compound & symmetry & case & functional & remark & defect formation energy [eV] \\
\hline
tricalcium silicate & P6$_3$mc & neutral silicon-site vacancy, 36-atom cell, from the pure elements & DFT (PBEsol) & doubtful & 14.48 \\
Mo$_3$S$_3$Br & R-3 & neutral bromine-site vacancy, 28-atom cell, from the pure elements & DFT (PBEsol) & - & 3.41 \\
ordered Sn$_{0.25}$Si$_{0.75}$ & P-4m2 & neutral silicon-site vacancy (next to 4 Si), 32-atom cell, Si-rich & r2SCAN meta-GGA & doubtful & 3.72 \\
InGeS$_3$ & - & neutral germanium-on-sulfur antisite defect (site 3 of 3) in a sheet, 30-atom cell, from the pure elements & DFT (PBEsol) & - & 1.90 \\
NiHfGe & F-43m & neutral germanium-site vacancy, 24-atom cell, from the pure elements & PET-OMat-S (machine-learned potential) & - & 4.16 \\
ordered AgSn$_{0.5}$Si$_{0.5}$Te$_2$ & Fmm2 & neutral tellurium-site vacancy (site 1 of 2), 32-atom cell, from the pure elements & DFT (PBEsol) & - & 0.94 \\
Pb3SnS2Se2 & Pmm2 & neutral Pb vacancy (site 2 of 3), 32-atom cell, from the pure elements & optB88-vdW & doubtful: it includes the strain energy of another functional's geometry & 2.30 \\
MgLa$_2$CBi & P4/mmm & neutral magnesium-site vacancy, 40-atom cell, from the pure elements & MACE-MPA-0 (machine-learned potential) & - & 1.07 \\
ordered Hf$_{0.75}$Ti$_{0.25}$S$_{1.75}$Se$_{0.25}$ & Cm & neutral selenium-on-sulfur antisite defect (site 3 of 7), 36-atom cell, from the pure elements & DFT-LDA & doubtful: it includes the strain energy of another functional's geometry & 0.60 \\
Mo$_5$Ta$_2$ & R-3m & neutral molybdenum-site vacancy (next to 2 Mo and 6 Ta), 28-atom cell, Ta-rich & HSE06 hybrid DFT & doubtful: it includes the strain energy of another functional's geometry & 3.93 \\
TiRuGe & Pnma & neutral Ru-on-Ti antisite, 24-atom cell, from the pure elements & DFT (PBEsol) & - & 1.35 \\
RhIr$_3$ & C2/m & neutral iridium-site vacancy (site 3 of 3), 32-atom cell, Ir-rich & r2SCAN+SOC & doubtful: it includes the strain energy of another functional's geometry & 1.84 \\
Zr3TaC2N2 & R-3m & neutral Ta vacancy, 32-atom cell, from the pure elements & optB88-vdW & doubtful: it includes the strain energy of another functional's geometry & 5.87 \\
copper niobium tungsten telluride Cu6NbWTe8 & P-4m2, #115 & neutral native tellurium interstitial, 32-atom cell, chemical potentials of the pure elements & BEEF-vdW & doubtful: it includes the strain energy of another functional's geometry & 2.35 \\
Ag$_3$Na$_2$KP$_2$ & R-3m & neutral sodium-site vacancy, 32-atom cell, from the pure elements & DFT-LDA & - & 2.00 \\
VTi$_6$Sb$_2$ & P-62m & neutral antimony-site vacancy, 27-atom cell, from the pure elements & HSE06 hybrid DFT & doubtful: it includes the strain energy of another functional's geometry & 3.79 \\
Ga$_9$ZrSc$_2$ & P4/mmm & neutral gallium-site vacancy (site 4 of 4), 24-atom cell, from the pure elements & HSE06 hybrid DFT & doubtful: it includes the strain energy of another functional's geometry & 0.43 \\
Pt$_3$YP & Pm & neutral yttrium interstitial, 30-atom cell, from the pure elements & GAM & doubtful: it includes the strain energy of another functional's geometry & 2.25 \\
Nb$_2$Ta$_2$Ti$_3$N$_7$ & Cm & neutral titanium-site vacancy (site 1 of 3), 42-atom cell, from the pure elements & HSE06 hybrid DFT & doubtful: it includes the strain energy of another functional's geometry & 3.21 \\
AlYO$_2$S & P4mm & neutral oxygen-site vacancy, 40-atom cell, from the pure elements & DFT-LDA & doubtful: it includes the strain energy of another functional's geometry & 6.65 \\
IrSc$_3$Y$_3$Te$_2$ & P31m & neutral iridium interstitial, 27-atom cell, from the pure elements & PET-OMAD-S (machine-learned potential) & - & 0.08 \\
MoBaO$_3$ & P6$_3$/mmc & neutral barium-site vacancy (site 1 of 2), 40-atom cell, from the pure elements & optPBE-vdW & doubtful: it includes the strain energy of another functional's geometry & 4.82 \\
Ni6InSn & P4/mmm & neutral Ni vacancy (next to 4 In and 8 Ni), 32-atom cell, from the pure elements & PET-OMat-S (machine-learned potential) & - & 0.98 \\
ScZrTaO6 & P42nm & neutral Ta vacancy, 36-atom cell, from the pure elements & HSE06 hybrid DFT & doubtful: it includes the strain energy of another functional's geometry & 19.17 \\